Q: What does rev-vdW-DF2 with spin-orbit coupling give for a 4-layer stack of BN in Ab Ca Ac Cb stacking (sites lettered from the bottom, anions in capitals) (remark: not checked against measurements)?
A: The ⟨φ⟩_2 − ⟨φ⟩_1 (layer averages of the electrostatic potential at the atoms, numbered from the lowest layer) is -105.1 mV, the ⟨φ⟩_3 − ⟨φ⟩_2 (layer averages of the electrostatic potential at the atoms, numbered from the lowest layer) is 0.0 mV and the ⟨φ⟩_4 − ⟨φ⟩_3 (layer averages of the electrostatic potential at the atoms, numbered from the lowest layer) is 105.1 mV.

Q: What does optB86b-vdW give for a 5-layer stack of MoS2 in AbA BcB CaC AcA CaC stacking (sites lettered from the bottom, anions in capitals) (remark: not checked against measurements)?
A: The ⟨φ⟩_2 − ⟨φ⟩_1 (layer averages of the electrostatic potential at the atoms, numbered from the lowest layer) is -50.1 mV, the ⟨φ⟩_3 − ⟨φ⟩_2 (layer averages of the electrostatic potential at the atoms, numbered from the lowest layer) is -59.2 mV, the ⟨φ⟩_4 − ⟨φ⟩_3 (layer averages of the electrostatic potential at the atoms, numbered from the lowest layer) is -1.6 mV and the ⟨φ⟩_5 − ⟨φ⟩_4 (layer averages of the electrostatic potential at the atoms, numbered from the lowest layer) is -7.7 mV.

Task: estimate the rev-vdW-DF2 with spin-orbit coupling result for a 5-layer stack of WSe2 in AbA BcB CbC BcB CaC stacking (sites lettered from the bottom, anions in capitals) (remark: not checked against measurements).
Answer: ⟨φ⟩_2 − ⟨φ⟩_1 (layer averages of the electrostatic potential at the atoms, numbered from the lowest layer) -41.7 mV, ⟨φ⟩_3 − ⟨φ⟩_2 (layer averages of the electrostatic potential at the atoms, numbered from the lowest layer) -1.3 mV, ⟨φ⟩_4 − ⟨φ⟩_3 (layer averages of the electrostatic potential at the atoms, numbered from the lowest layer) -0.6 mV and ⟨φ⟩_5 − ⟨φ⟩_4 (layer averages of the electrostatic potential at the atoms, numbered from the lowest layer) -60.0 mV

Q: What does rev-vdW-DF2 give for a 5-layer stack of WS2 in AbA BcB CaC BcB AbA stacking (sites lettered from the bottom, anions in capitals) (remark: not checked against measurements)?
A: The ⟨φ⟩_2 − ⟨φ⟩_1 (layer averages of the electrostatic potential at the atoms, numbered from the lowest layer) is -52.2 mV, the ⟨φ⟩_3 − ⟨φ⟩_2 (layer averages of the electrostatic potential at the atoms, numbered from the lowest layer) is -60.2 mV, the ⟨φ⟩_4 − ⟨φ⟩_3 (layer averages of the electrostatic potential at the atoms, numbered from the lowest layer) is 60.2 mV and the ⟨φ⟩_5 − ⟨φ⟩_4 (layer averages of the electrostatic potential at the atoms, numbered from the lowest layer) is 52.2 mV.

Q: What does optB86b-vdW give for a 5-layer stack of GaSe in AbbA BccB CaaC AbbA BccB stacking (sites lettered from the bottom, anions in capitals) (remark: not checked against measurements)?
A: The ⟨φ⟩_2 − ⟨φ⟩_1 (layer averages of the electrostatic potential at the atoms, numbered from the lowest layer) is -12.5 mV, the ⟨φ⟩_3 − ⟨φ⟩_2 (layer averages of the electrostatic potential at the atoms, numbered from the lowest layer) is -22.4 mV, the ⟨φ⟩_4 − ⟨φ⟩_3 (layer averages of the electrostatic potential at the atoms, numbered from the lowest layer) is -24.5 mV and the ⟨φ⟩_5 − ⟨φ⟩_4 (layer averages of the electrostatic potential at the atoms, numbered from the lowest layer) is -35.0 mV.

Q: What does rev-vdW-DF2 with spin-orbit coupling give for a film of 4 MoSe<sub>2</sub> monolayers stacked AbA, BcB, CaC, AcA from bottom to top (sites lettered from the bottom, anions in capitals) (remark: not checked against measurements)?
A: The ⟨φ⟩_2 − ⟨φ⟩_1 (layer averages of the electrostatic potential at the atoms, numbered from the lowest layer) is -43.9 mV, the ⟨φ⟩_3 − ⟨φ⟩_2 (layer averages of the electrostatic potential at the atoms, numbered from the lowest layer) is -54.3 mV and the ⟨φ⟩_4 − ⟨φ⟩_3 (layer averages of the electrostatic potential at the atoms, numbered from the lowest layer) is -11.5 mV.

Task: estimate the DFT-LDA result for a stack of α-In2Se3-type In2S3 (fourfold side down), α-In2Se3-type In2S3 (fourfold side down) and α-In2Se3-type In2S3 (fourfold side up) (bottom to top) in AbBcA BcCaB CbAaC stacking (sites lettered from the bottom, anions in capitals) (remark: not checked against measurements; rough, as the gap is nearly or fully closed).
Answer: ⟨φ⟩_2 − ⟨φ⟩_1 (layer averages of the electrostatic potential at the atoms, numbered from the lowest layer) -1214.7 mV and ⟨φ⟩_3 − ⟨φ⟩_2 (layer averages of the electrostatic potential at the atoms, numbered from the lowest layer) 105.0 mV

Q: What does HSE06 on r2SCAN+rVV10 geometries give for a 4-layer stack of InSe in AbbA CaaC AbbA BccB stacking (sites lettered from the bottom, anions in capitals) (remark: not checked against measurements)?
A: The ⟨φ⟩_2 − ⟨φ⟩_1 (layer averages of the electrostatic potential at the atoms, numbered from the lowest layer) is 13.3 mV, the ⟨φ⟩_3 − ⟨φ⟩_2 (layer averages of the electrostatic potential at the atoms, numbered from the lowest layer) is 0.3 mV and the ⟨φ⟩_4 − ⟨φ⟩_3 (layer averages of the electrostatic potential at the atoms, numbered from the lowest layer) is -12.8 mV.

Q: What does r2SCAN+rVV10 give for an 8-layer stack of H-MoTe2 in AbA BcB CaC AbA BcB CaC AbA BcB stacking (sites lettered from the bottom, anions in capitals) (remark: not checked against measurements)?
A: The ⟨φ⟩_2 − ⟨φ⟩_1 (layer averages of the electrostatic potential at the atoms, numbered from the lowest layer) is -44.3 mV, the electron transfer into layer 2 from the underlying layer 1 is 1.43 ×10¹² cm⁻², the ⟨φ⟩_3 − ⟨φ⟩_2 (layer averages of the electrostatic potential at the atoms, numbered from the lowest layer) is -52.5 mV, the electron transfer into layer 3 from the underlying layer 2 is 1.56 ×10¹² cm⁻², the ⟨φ⟩_4 − ⟨φ⟩_3 (layer averages of the electrostatic potential at the atoms, numbered from the lowest layer) is -52.9 mV and the electron transfer into layer 4 from the underlying layer 3 is 1.57 ×10¹² cm⁻².

Task: estimate the rev-vdW-DF2 with spin-orbit coupling result for a 3-layer stack of α-In2Se3 (fourfold side down) in AbBcA BaAcB AbBcA stacking (sites lettered from the bottom, anions in capitals) (remark: not checked against measurements; rough, as the gap is nearly or fully closed).
Answer: ⟨φ⟩_2 − ⟨φ⟩_1 (layer averages of the electrostatic potential at the atoms, numbered from the lowest layer) -634.3 mV and ⟨φ⟩_3 − ⟨φ⟩_2 (layer averages of the electrostatic potential at the atoms, numbered from the lowest layer) -589.9 mV

Task: estimate the optB86b-vdW result for a stack of α-In2Se3-type Ga2Se3 (fourfold side up), α-In2Se3-type Ga2Se3 (fourfold side down) and α-In2Se3-type Ga2Se3 (fourfold side down) (bottom to top) in AcBbA BaAcB AbBcA stacking (sites lettered from the bottom, anions in capitals) (remark: not checked against measurements; rough, as the gap is nearly or fully closed).
Answer: ⟨φ⟩_2 − ⟨φ⟩_1 (layer averages of the electrostatic potential at the atoms, numbered from the lowest layer) 102.4 mV and ⟨φ⟩_3 − ⟨φ⟩_2 (layer averages of the electrostatic potential at the atoms, numbered from the lowest layer) -822.0 mV

Task: estimate the rev-vdW-DF2 result for a 3-layer stack of MoSi2N4 in AbBcBbA BcCaCcB CaAbAaC stacking (sites lettered from the bottom, anions in capitals) (remark: not checked against measurements).
Answer: ⟨φ⟩_2 − ⟨φ⟩_1 (layer averages of the electrostatic potential at the atoms, numbered from the lowest layer) 136.8 mV and ⟨φ⟩_3 − ⟨φ⟩_2 (layer averages of the electrostatic potential at the atoms, numbered from the lowest layer) 131.7 mV